First-principles data

When an adsorbed layer of NH on Si-terminated C54-TiSi2(111) (surface cell area 1.36 nm²) is calculated with rev-vdW-DF2 (remark: not checked against measurements; the surface itself rearranges; lies above a mixture of thinner and denser layers in rev-vdW-DF2), the average formation energy per adsorbate at a coverage of 8.8 nm⁻², relative to gas-phase NH3 and H2 is -0.49 eV.
When atomic boron overlayer on the nickel (111) surface (surface cell area 0.85 nm²) is calculated with RPBE//rev-vdW-DF2 (remark: not checked against measurements; the surface itself rearranges; at best metastable in rev-vdW-DF2; may be far too high, as forms that rebuild the surface were set aside; the thin slab's top layer has slid), the average formation energy per adsorbate at a coverage of 11.8 nm⁻², relative to gas-phase BH3 and H2 is -1.06 eV and the average formation energy per adsorbate at a coverage of 14.2 nm⁻², relative to gas-phase BH3 and H2 is -1.01 eV.
When CH3C adlayer on the Ir(211) surface (surface cell area 1.09 nm²) is calculated with optB88-vdW//rev-vdW-DF2 (remark: a forced packing, past saturation), the average formation energy per adsorbate at a coverage of 12.8 nm⁻², relative to gas-phase CH4 and H2 is 2.16 eV.
We ran RPBE//rev-vdW-DF2 on an adlayer of HCOO on Ru(10-11) (0.93 nm² cell) and found that its adlayer energy of formation normalized per adsorbate, 1.1 adsorbates per nm², reference gases H2O, CH4 and H2 is 1.34 eV, its adlayer energy of formation normalized per adsorbate, 2.2 adsorbates per nm², reference gases H2O, CH4 and H2 is 1.35 eV, its adlayer energy of formation normalized per adsorbate, 3.2 adsorbates per nm², reference gases H2O, CH4 and H2 is 1.47 eV, its adlayer energy of formation normalized per adsorbate, 4.3 adsorbates per nm², reference gases H2O, CH4 and H2 is 1.49 eV, its adlayer energy of formation normalized per adsorbate, 5.4 adsorbates per nm², reference gases H2O, CH4 and H2 is 1.58 eV and its adlayer energy of formation normalized per adsorbate, 6.5 adsorbates per nm², reference gases H2O, CH4 and H2 is 1.66 eV.